Computed values

Crystal; Space group; Method; Result
hexagonal Ta3GaB2; P6_3/mmc; r²SCAN; "2p orbital population per B atom (occupied states) 2.5; occupied B 2p band center relative to the Fermi level -3.20 eV"
orthorhombic BaSr3Pt; Cmc2_1; r2SCAN+rVV10; "shear modulus μ 8.8 GPa; modulus of elasticity 22.2 GPa; Poisson's ratio 0.26; theoretical density 4.23 g cm⁻³; bulk modulus B 15.2 GPa; universal anisotropy factor A_U 0.50"
hexagonal SrMg3Au2; P6/mmm; r²SCAN; "Drude plasma frequency 4.75 eV; rms Fermi velocity ⟨v_F²⟩^(1/2) 6.68 ×10⁵ m/s; ρ_0 × λ 16.3 ×10⁻¹⁶ Ω m²; ω_p,min 3.88 eV; maximum plasma frequency 6.13 eV; electrical resistivity times electron mean free path (ρ·λ) for transport along the best axis 10.5 ×10⁻¹⁶ Ω m²"
monoclinic K2MnCr2Se6; C2/m; r2SCAN+rVV10; "magnetic ordering (Curie) temperature 88 K; magnetic transition temperature (MFA) 289 K; Curie–Weiss temperature 286 K"
orthorhombic Sc6FeP2; Pmc2_1; r²SCAN; Fermi-level density of states 0.58 per eV per atom
orthorhombic BaNiPuSe3; Cmcm; r2SCAN+rVV10; magnetic moment 0.67 Bohr magnetons per atom
C11H9Cl2N3O4; P-1; r2SCAN+rVV10 shifted to the HSE06 gap; "computed absorption onset energy minus bandgap 0.11 eV; direct absorption onset at α = 10 μm⁻¹ 2.23 eV; absorption coefficient at 589 nm from direct transitions 0.13 per μm; theoretical maximum power conversion efficiency of a 0.5 μm thick solar cell from direct absorption 16.9 %"
monoclinic K2NaInCl4; P2/m; r2SCAN+rVV10; E_form -1.88 eV per atom